{"formula": "gallium(III) phosphide", "case": "Sb_Ga, charge -1, spin 1/2, about C3v symmetry", "xc": "HSE06", "total gallium spin population [electrons]": 0.20, "total phosphorus spin population [electrons]": 0.47, "total antimony spin population [electrons]": 0.34}